First-principles data

According to LDA, TaVN2 (#156) has a density of states within about 0.4 eV of the Fermi level of 0.487 states/eV per atom.
According to PBEsol, Hf substituting for Ta in Ta2O5 (Pmmn) (12.5% Hf) (remark: doubtful: the moment doesn't fit the electron count, so bands are partly filled on this k-mesh) has a net spin moment of the cell of 0.744 μB and a largest spin moment on one atom of 0.121 μB.
At the PBEsol level, a neutral Va_N center (site 1 of 4) in α-trisilicon tetranitride (#159) (28 atoms per supercell) shows a net spin moment of the cell of 0.999 μB and a largest spin moment on one atom of 0.199 μB.
According to PBEsol, Ag6SbAsO8 (#195) has a density of states within about 0.4 eV of the Fermi level of 0.372 states/eV per atom and an energy of mixing from Ag3AsO4 and Ag3SbO4 in the P-43n structure of 4.899 meV/atom.
According to LAK, In substituting for Si (site 1 of 4) in GeSi4C4Sn (Cm) (1 in 12) (remark: doubtful: it includes the strain energy of another functional's geometry) has a substitution energy of 0.8 eV.
At the PBE level, an ordered Ga0.5Al0.5As0.5Sb0.5(010) slab (#8) (4.2-Å-thick slab) shows a surface energy of 0.4 J/m².
According to r2SCAN+rVV10, a neutral Va_C center (site 4 of 4) in ordered Sn2.5Ge0.5C2 (#8) (30 atoms per supercell) has a mean outward shift of the defect site's first shell of neighbours of -0.145 Å and a largest shift of a host atom of 0.213 Å.
According to LDA, KCoO2 (#67) has a lattice constant a of 5.214 Å, a lattice constant b of 5.217 Å and a lattice constant c of 7.726 Å.